Computed values

HSE06 hybrid DFT predicts that C on O's site in HfO2 (Pca21) (on the O site with 4 Hf neighbours at a mean 2.18 Å, net spin 0 μB at charge +6 and 1 μB at charge +5, in a metastable form at charge +5) (remark: it has rearranged away from the named sites; one charge is never the lowest (negative U); an unsure charge correction; a lower structure may be missing; such values missed their lab check) has an emission width at 0 K (hole capture at charge +5) of 0.54 eV. HSE06 hybrid DFT gives the S-Pt pair (S_Si–Pt_Si) in Si (net spin 1 μB at charge -1 and 0 μB at charge -2, in a metastable form at charge -1) (remark: it has rearranged away from the named sites; one charge is never the lowest (negative U); such values missed their lab check) an emission width at 0 K (electron capture at charge -1) of 0.12 eV and an emission width at 0 K (hole capture at charge -2) of 0.06 eV. r2SCAN meta-GGA gives As on Si's site next to interstitial H in 4H-SiC (P63mc) (on the quasi-cubic site of Si, net spin 1 μB at charge +1 and 0 μB at charge 0, in a metastable form at charge 0) (remark: one charge is never the lowest (negative U); such values missed their lab check) an emission width at 0 K (electron capture at charge +1) of 0.42 eV. DD-r2SCAN gives Fe on Hf's site in HfZrO4 (Pc) (net spin 5 μB at charge -1 and 4 μB at charge -2) (remark: the host also self-traps holes; such values missed their lab check) an emission width at 0 K (hole capture at charge -2) of 0.55 eV. r2SCAN meta-GGA gives interstitial C (C_i) in diamond (C) (net spin 1 μB at charge +1 and 0 μB at charge 0) (remark: the spin is unsure; may be a broken-symmetry spin state; such values missed their lab check) an emission width at 0 K (electron capture at charge +1) of 0.23 eV.